crystal  case  theory  remark  result
SiO<sub>2</sub>/strained-Si<sub>0.75</sub>Ge<sub>0.25</sub>(001) (in-plane lattice constant of Si)  O atom (bonded to 2 Si at 1.63 to 1.64 Å with an angle of 132°; 2.5 Å from the defect's centre; 2.8 Å into the amorphous SiO2 from the interface) at an O vacancy (charge 0; 2.7 Å into the amorphous SiO2 from the interface) in a stack  r²SCAN ΔSCF on HSE06 geometries  atoms' shifts narrowly missed their lab check; one small model of the interface; the alloy is an ordered stand-in  core-level O 1s binding-energy shift (relative to the same atom without the defect) -0.31 eV
non-crystalline HfO<sub>2</sub> layer over a non-crystalline SiO<sub>2</sub> underlayer  O atom (bonded to 3 Hf at 1.92 to 2.13 Å; 3.9 Å from the defect's centre; 3.2 Å into the amorphous HfO2 from the interface) at an O vacancy (charge +2; 5.5 Å into the amorphous HfO2 from the interface) in a stack  PBEsol ΔSCF on HSE06 geometries  atoms' shifts narrowly missed their lab check; one small model of the interface  core-level O 1s binding-energy shift (relative to the mean line inside the amorphous HfO2 without the defect) 0.32 eV; initial-state part of the O 1s shift (relative to the mean line inside the amorphous HfO2 without the defect) 0.25 eV; final-state (screening) part of the O 1s shift (relative to the mean line inside the amorphous HfO2 without the defect) 0.07 eV